First-principles data

| Formula | Symmetry | Case | Method | Magnetic moment per atom [μB per atom] | observed |
|---|---|---|---|---|---|
| Rh2CoAl | Fm-3m | (110) surface, 6.3 Å film | rMS-RPBEl | 0.8 | - |
| LaCo2Pt3 | Cmmm | - | HSE12s | 0.8 | - |
| EuCo2P2(100) | I4/mmm | 7.6 Å thick | DFT (PBEsol) | 1.3 | - |
| Co2B (dicobalt boride) | I4/mcm | - | r2SCAN meta-GGA | 0.9 | saturation moment per atom 0.507 μB (printed per 3d atom) |